| Compound | Space group | Theory | Result |
|---|---|---|---|
| B3AlN2P2 | P3m1, No. 156 | PBEsol | second-order elastic constant C13 56.95 GPa; second-order elastic constant C33 520.8 GPa; second-order elastic constant C44 98.20 GPa; Poisson's ratio (Voigt–Reuss–Hill average) 0.239; longitudinal acoustic velocity (polycrystalline average) 10.75 km s⁻¹; transverse elastic wave velocity in the polycrystal 6.294 km s⁻¹ |
| lutetium gallium aluminum oxide (Lu2GaAlO6) | R3, No. 146 | r²SCAN | second-order elastic constant C13 85.73 GPa; second-order elastic constant C33 187.0 GPa; second-order elastic constant C44 87.24 GPa |
| Hg2AsBr | P3m1 | optB88-vdW | second-order elastic constant C13 12.10 GPa; second-order elastic constant C33 37.73 GPa; second-order elastic constant C44 0.68 GPa; Poisson's ratio (Voigt–Reuss–Hill average) 0.435 |
| La2PbHfO6 | R-3 | PBEsol | second-order elastic constant C13 44.13 GPa; second-order elastic constant C33 121.1 GPa; second-order elastic constant C44 39.38 GPa; Poisson's ratio (Voigt–Reuss–Hill average) 0.298; longitudinal acoustic velocity (polycrystalline average) 4.468 km s⁻¹; transverse elastic wave velocity in the polycrystal 2.397 km s⁻¹ |
| niobium molybdenum nitride (NbMoN2) | P-6m2, No. 187 | PBEsol | second-order elastic constant C13 215.6 GPa; second-order elastic constant C33 637.7 GPa; second-order elastic constant C44 110.8 GPa |
| Al4TeSe2S | R3m, No. 160 | LDA | second-order elastic constant C13 13.64 GPa; second-order elastic constant C33 38.10 GPa; second-order elastic constant C44 9.69 GPa; Poisson's ratio (Voigt–Reuss–Hill average) 0.261 |
| MgSc2SiO6 | P-6m2, No. 187 | PBE | second-order elastic constant C13 111.9 GPa; second-order elastic constant C33 197.7 GPa; second-order elastic constant C44 102.5 GPa; Poisson's ratio (Voigt–Reuss–Hill average) 0.362; longitudinal acoustic velocity (polycrystalline average) 7.846 km s⁻¹; transverse elastic wave velocity in the polycrystal 3.650 km s⁻¹ |
| B4N3P | P-6m2, No. 187 | LDA | second-order elastic constant C13 -0.39 GPa; second-order elastic constant C33 29.83 GPa; second-order elastic constant C44 5.54 GPa |
| LuAgZnP2 | P3m1 | PBEsol | second-order elastic constant C13 62.48 GPa; second-order elastic constant C33 155.6 GPa; second-order elastic constant C44 35.84 GPa; Poisson's ratio (Voigt–Reuss–Hill average) 0.299; longitudinal acoustic velocity (polycrystalline average) 4.597 km s⁻¹; transverse elastic wave velocity in the polycrystal 2.459 km s⁻¹ |
| In3GaSe3S | P3m1 | PBE+D3(BJ) | second-order elastic constant C13 12.44 GPa; second-order elastic constant C33 36.27 GPa; second-order elastic constant C44 11.04 GPa; Poisson's ratio (Voigt–Reuss–Hill average) 0.255 |
| MoTaW2 | P4/mmm | PBEsol | second-order elastic constant C13 184.3 GPa; second-order elastic constant C33 486.8 GPa; second-order elastic constant C44 115.0 GPa; isotropically averaged Drude plasma energy 6.981 eV; ħω_p,ab 6.937 eV; c-axis Drude plasma frequency 7.067 eV |
| ordered In0.5Ga0.5S | R3m, No. 160 | LDA | second-order elastic constant C13 16.47 GPa; second-order elastic constant C33 44.33 GPa; second-order elastic constant C44 15.63 GPa |
| In3P2As | I-4m2, No. 119 | PBE | second-order elastic constant C13 40.24 GPa; second-order elastic constant C33 77.17 GPa; second-order elastic constant C44 35.97 GPa; Poisson's ratio (Voigt–Reuss–Hill average) 0.279; Vickers hardness HV from an empirical formula 4.152 GPa; longitudinal acoustic velocity (polycrystalline average) 4.318 km s⁻¹ |
| sodium magnesium zinc arsenide (Na2MgZnAs2) | P-4m2, No. 115 | LDA | second-order elastic constant C13 22.39 GPa; second-order elastic constant C33 76.60 GPa; second-order elastic constant C44 21.32 GPa |
| ordered GaP0.8As0.2 | R3m, No. 160 | PBEsol | second-order elastic constant C13 38.38 GPa; second-order elastic constant C33 168.3 GPa; second-order elastic constant C44 45.18 GPa; Poisson's ratio (Voigt–Reuss–Hill average) 0.242; Vickers hardness HV from an empirical formula 7.695 GPa; longitudinal acoustic velocity (polycrystalline average) 5.821 km s⁻¹ |
| HfSiC2 | P3m1 | PBEsol | second-order elastic constant C13 109.0 GPa; second-order elastic constant C33 346.8 GPa; second-order elastic constant C44 3.31 GPa; Poisson's ratio (Voigt–Reuss–Hill average) 0.406 |